First-principles data

Within r²SCAN, magnesium copper arsenide (Mg3Cu3As4) [P-43m] is found to have a ΔEf of -0.23 eV atom⁻¹. Within MACE-MPA-0 (machine-learned potential), the Ti-Ta compound TiTa4 [Fmmm] is found to have a ΔEf of 0.03 eV atom⁻¹. the Rh-Cu-Ga compound Rh5CuGa4 [P4/mmm] was studied in PBEsol, where its ΔEf equals -0.60 eV atom⁻¹. Within RPA@r2SCAN, ScAgTe2 [P3m1] is found to have a ΔEf of -0.88 eV atom⁻¹.